Computed values

PBEsol predicts that Si: silicon with 1 As and 2 C added, and 2 Si removed, structure 5c11dc has an energy from the start of -0.21 eV.